Computed values

Compound	Symmetry	System	Method	Result
AuSb₃O₆	P2/m, #10	P = 15 GPa	DFT-PBEsol	lattice constant a 3.669 Å; lattice constant b 5.454 Å; lattice constant c 6.530 Å; density 8.636 g/cm³; mean distance to the nearest neighbour 2.069 Å; shortest distance from O to its first shell of neighbours 1.979 Å
Co₃PdPt₂	Amm2, #38	with the lattice vectors of Co₃PdNi₂	DFT-PBEsol	net moment 1.06 μB per atom
FeRh₃Al₂	P4/mmm, #123	(001) plane strained biaxially by -0.8%	PET-OMat-S (machine-learned potential)	volume 13.4 Å³ per atom
In3Ga2P2As3	Imm2	-3.6% biaxial strain in the (010) plane	DFT-HSE06	lattice constant a 3.973 Å; lattice constant b 4.248 Å; lattice constant c 28.31 Å; density 5.355 g/cm³; mean distance to the nearest neighbour 2.465 Å; shortest distance from P to its first shell of neighbours 2.364 Å